## ZnInGeAs3 [Cm], (100) surface, ending in Zn over As
r2SCAN+rVV10 results
workfunction: 5.4 eV

## tetragonal lead zirconium titanium oxide (Pb4ZrTi3O12) [#107]
DFT-r2SCAN results
formation energy: -2.6 eV per atom

## LaVOSe2 [C2/m], (100) surface, ending in O over La
DFT-r2SCAN results
workfunction: 2.4 eV

## monoclinic indium gallium zinc oxide (InGaZnO4) [#10], nearest-neighbor Si_Ga–F_i pair, ordered mixed crystal
DFT-HSE06 results
remark: Si_Ga–F_i can rearrange into a lower defect
total magnetic moment in charge state +1: 1 μ_B

## monoclinic iridium silicide (Ir3Si5) [#14], B_Si, Wyck. 4e, frac. coords [0.26, 0.51, 0.71]
r2SCAN with HSE06 band edges results
trap level Et − Ev (0/-): 0.01 eV
trap depth Ec − Et (0/-): 1.49 eV

## cadmium telluride (CdTe), Sb diffusing interstitially, zinc-blende, +1 charge state
DFT-HSE06 results
remark: The search reached its limit of time before it had tried every likely hop, so a lower path is likelier than usual; this method missed its lab check
3D migration barrier: 0.56 eV

## tetragonal zirconium nickel phosphide (Zr4NiP) [#124], (100) slab, outermost layer a half-occupied layer of P, subsurface Zr
DFT-r2SCAN results
surface formation energy: 1.9 J/m2

## monoclinic barium palladium sulfide (BaPd2S4) [#11], v_Pd, Wyckoff position 2e (0.52, 0.25, 0.01), at the chemical potential limit most favorable to the defect
r2SCAN with HSE06 band edges results
remark: further charges may be stable
formation energy with the Fermi level at midgap: 1.61 eV